HSE06 gives a near-interface V_Ga at Al2SiO5/GaN(0001) (3.5 Å into the GaN from interface 1 (Ga-face (0001) GaN against Al2SiO5), site bonded to 4 N) (remark: one site in one model; a metastable level; this method missed its lab check) a vertical level above valence band of GaN (charge -1 to -2) of 2.51 eV, a relaxation energy after the vertical transition (charge -1 to -2) of 0.64 eV, a vertical level above valence band of GaN (charge -2 to -1) of 1.30 eV, a relaxation energy after the vertical transition (charge -2 to -1) of 0.57 eV and a mass-weighted displacement ΔQ between the charge states (-1/-2) of 1.9 amu^½ Å.

HSE06 predicts that the C_O–Ta_Hf center in monoclinic hafnia (charge +2, spin 1/2, on the O site with 3 Hf at a mean 2.08 Å, about C1 symmetry, nucleus: C with 1 O at 1.44 Å, 1 Ta at 2.05 Å and 1 Hf at 2.28 Å, part of the defect and with the most spin) has a principal ¹³C hyperfine value (smallest in size) of 18.0 MHz, a principal ¹³C hyperfine value (middle in size) of 25.9 MHz, a principal ¹³C hyperfine value (largest in size) of 209 MHz and a core-polarization part of the isotropic ¹³C hyperfine coupling of -71.7 MHz.

HSE06 predicts that Re_Ti in rutile (titanium dioxide) (overall spin moment 0 μB when the defect charge is +3, 1 μB when it is +2) (remark: depends on the cell's size) has a transition level above valence band (+3/+2) of 1.90 eV and a transition level below conduction band (+3/+2) of 1.52 eV.

RPBE gives a near-interface Ge dangling bond with three O back-bonds at GeO2/Ge(001) (3.7 Å into the amorphous GeO2 from interface 2, total charge 0, reaction: Ge• + HF → Ge-F + H) (remark: one path at one site in one model; not checked against measurements) an energy of the initial state relative to the neutral dangling bond alone and HF in the gas of 0.05 eV, an energy of the transition state relative to the neutral dangling bond alone and HF in the gas of 1.96 eV, an energy of the final state relative to the neutral dangling bond alone and HF in the gas of 1.49 eV and a reaction energy from separated reactants to separated products of 1.30 eV.